Computed values

Q: What does optB88-vdW//r2SCAN+rVV10 give for (2,4-dimethylpentadienyl)(ethylcyclopentadienyl)ruthenium adsorbed on a full inhibitor layer of aniline (bound by aniline → C6H6N* + ½ H2; 4.5 per nm²), less one molecule per cell, on bare TiN(100) surface (slab cell with a surface area of 1.78 nm²) (remark: not checked against measurements; its electronic state is in doubt)?
A: The molecular E_ads, negative for exothermic adsorption is -0.95 eV.

Q: What does DD-r2SCAN give for substitutional C on the N site in beta-trisilicon tetranitride (at the N site with 3 Si neighbors (average distance 1.73 Å), spin moment 1 μB in the 0 charge state and 0 μB in the -1 charge state, with the -1 charge state in a metastable structure) (remark: such values missed their lab check)?
A: The vertical emission energy for radiative electron capture at charge state 0 is 2.92 eV, the vertical photoionisation energy for electron release from charge state -1 is 4.69 eV, the vertical emission energy for radiative hole capture at charge state -1 is 2.26 eV and the vertical photoionisation energy for hole release from charge state 0 is 4.03 eV.

Task: estimate the r2SCAN meta-GGA result for an O vacancy (charge +1; the missing O was bonded to 2 In and 1 Ga; nearest metals In at 2.4 Å, In at 2.5 Å, Ga at 3.1 Å, Ga at 3.1 Å and In at 3.5 Å) in underdense amorphous InGaZnO4 of density 5.24 g/cm³ (remark: not checked against measurements; a learned potential made the glass; this form is never the stable one in HSE06).
Answer: rms width of the whole ESR spectrum from In, Ga and H hyperfine coupling 80.0 mT, rms EPR linewidth ΔB_rms (whole pattern, In, Ga and H hyperfine structure, top-contributing nucleus left out) 20.7 mT and effective fraction of the ~170-atom cell over which the spin is delocalised (participation ratio) 0.035

Task: estimate the optB88-vdW//rev-vdW-DF2 result for CH3CC_ad → CH2CC_ad + H_ad on the (010) facet of ScSi terminated by both Sc and Si (axis lengths c < a < b) (remark: not checked against measurements).
Answer: Δ_rE for separately adsorbed species -0.22 eV

Task: estimate the r2SCAN+rVV10 with HSE06 band edges result for a C interstitial in hexagonal cadmium monosulfide (at the chemical-potential limit giving the lowest formation energy, Δμ(C) = 0 eV (elemental reference)) (remark: a lower state may be missing; not checked against measurements).
Answer: E_f(q = +2, E_F = E_VBM) 2.99 eV, E_f(q = +1, E_F = E_VBM) 3.61 eV, E_f(q = 0, E_F = E_VBM) 5.01 eV, E_f(q = -1, E_F = E_VBM) 7.39 eV, E_f(q = -2, E_F = E_VBM) 10.32 eV and defect formation energy E^f for a mid-gap Fermi level 4.72 eV

Task: estimate the HSE06 hybrid DFT result for a pair of N-on-Se defects facing each other across a suspended 2H-WSe2 monolayer (remark: such sites, shapes and spins missed their lab check).
Answer: total spin magnetisation (q = 0) 0.0 μ_B, total spin magnetisation (q = -1) 1 μ_B and total spin magnetisation (q = -2) 0.0 μ_B

Task: estimate the transition-state theory on ωB97M-V//r2SCAN+rVV10 result for HfI4 adsorbed on OH-terminated amorphous TiO2 (4.1 OH nm⁻²) (slab cell with a surface area of 1.46 nm²) (remark: not checked against measurements; one patch of a glass that a learned potential made).
Answer: Arrhenius activation energy E_a,des for desorption of the intact molecule, T = 250 °C 2.32 eV, log10 of the rate constant for non-dissociative desorption in s⁻¹ at 150 °C -9.1, log10 of the rate constant for non-dissociative desorption in s⁻¹ at 250 °C -3.8, log10 of the rate constant for non-dissociative desorption in s⁻¹ at 350 °C -0.2 and log10 of the rate constant for non-dissociative desorption in s⁻¹ at 450 °C 2.4

Task: estimate the r2SCAN+rVV10 result for one N2 molecule in Si36O75H6 model of amorphous SiO2 with a 1:6 OH-to-Si ratio (at the top of the barrier in one periodic cell's bottleneck, closest contact 2.66 Å between N of the gas and O of the glass, opening centred 2.33 Å from the nearest atom of the undisturbed structure) (remark: the glass is a bond-switching model).
Answer: guest harm. vib. freq. (highest, glass fixed) 2480 cm-1, harmonic vibrational frequency of the guest's 2nd highest mode with the glass atoms frozen 240 cm-1, ω_harm of the guest (3rd highest mode, fixed host) 200 cm-1, guest harm. vib. freq. (4th highest, glass fixed) 150 cm-1 and guest harm. vib. freq. (5th highest, glass fixed) 120 cm-1

Task: estimate the rev-vdW-DF2 result for solid Ga2(C2H4S2)2(Me)2 (C2H4S2 has SMILES [S-]CC[S-]) (molecular solid crystallizing in P-1, primitive cell containing 1 formula unit) (remark: this method missed its lab check on differences between like compounds; melting and decomposition are ignored; this method overstates metal-organics' vapor pressures, on average over tenfold; a free molecule has an imaginary mode; this functional's sublimation energies depend on the pseudopotentials).
Answer: log10 VP (Pa, 25 °C) -5.4, log10 VP (Pa, 125 °C) 0.1, log10 VP (Pa, 175 °C) 1.9, log10 VP (Pa, 225 °C) 3.4 and sublimation point at 1 Torr 455 K

Q: What does optB88-vdW//rev-vdW-DF2 give for the reaction Ru(cymene)(tmm)(g) + 14 HCOOH(g) → Ru(s) + 28 CO(g) + 24 H2(g) (cymene: p-cymene, tmm: trimethylenemethane) (remark: this method missed its lab check, putting depositions too far uphill)?
A: The ZPE-uncorrected reaction energy (electronic energies only) is 32.69 eV, the ΔG_rxn (200 °C, each gas at 1 bar) is 2.02 eV, the ΔG_rxn (300 °C, each gas at 1 bar) is -3.08 eV and the ΔG_rxn (400 °C, each gas at 1 bar) is -8.22 eV.

Task: estimate the PBE0-D3(BJ) result for the gas-phase reaction Al(C2H5)F2 → AlHF2 + C2H4.
Answer: imaginary frequency of the transition state (magnitude) 700 cm-1, stretched C-H bond length in the TS geometry (bond breaking) 1.725 Å, stretched Al-C bond length in the TS geometry (bond breaking) 2.086 Å and Al-H bond length in the transition state (forming bond) 1.662 Å

Task: estimate the r2SCAN+rVV10 result for a C atom (bonded to 3 H and C) of intact adsorbed acetic acid on (0001) face of wurtzite-structure ZnO after hydroxylation, carrying 5.6 OH bridges per nm² (adsorbate coverage of 0.92 per nm²) (remark: the slab has an unscreened polarization field; at best metastable, as a reacted form is lower; a bond of the surface opens).
Answer: interatomic distance between bonded C and H atoms 1.09 Å, d(C–C) 1.52 Å and height along the surface normal, measured from the adsorbate-free slab's topmost heavy atom 2.6 Å

Task: estimate the ωB97M-V/SMD//B3LYP-D4 result for the first transition state in the aqueous cleavage of the Si-Cl bond of SiH(SiH3)2-Cl (a cluster model of silicon after a halogen's etch) by HF (3 further explicit waters, etchant at 1 mol/L, associative path; at this point: Si-F forms and 2 H transfers).
Answer: Si–Cl(leaving group) Wiberg bond index 0.66, IAO-derived charge of the silicon center 0.44 e, q_IAO(leaving Cl) -0.47 e and WBI(Si–F, forming) 0.15

Task: estimate the r2SCAN+rVV10 result for a free-standing (100) film of 6 cation layers cut from polar orthorhombic (Pca21) Hf0.5Zr0.5O2 (polar axis c, Hf and Zr in alternate planes, 1×2 cell, bare, doped with 2 N for O and 1 O vacancy per 51 Å² cell, dopants in the outermost cation layer at the face with the lower vacuum level before doping) (remark: not checked against measurements; the doped film is only metastable).
Answer: dissolution energy of N from NH3 with formation of H2O 2.976 eV per N and vacuum-level step of the doped film minus that of the undoped film (each as the originally higher-level face minus the other) -0.13 eV

Task: estimate the ωB97M-V/C-PCM//B3LYP-D4 result for the aqueous cleavage of the Si-Br bond of SiH3-Br by HF2⁻ (3 further explicit waters, etchant at 1 mol/L, associative path) (remark: this method missed its lab check; rough, as its top isn't a saddle).
Answer: Δ‡G at 25 °C (greatest increase from the reactants or any preceding local minimum) 31.7 kJ mol⁻¹ and log10 of the reaction rate per bond in 1/s from the Eyring equation at 25 °C with 1 M etchant 7.2

Q: What does rev-vdW-DF2 give for an ordered monolayer of the thiol C12H26S (R-SH → RS* + H*, R = dodecyl, H* on a surface anion) on bare GaN(10-10) surface (molecules packed at 3.04 per nm², 1 to a cell) (remark: this kind of calculation missed its lab check; such changes were mostly too negative)?
A: The work function shift relative to the uncoated surface, from the vacuum potential step in the absence of band bending is -0.14 eV.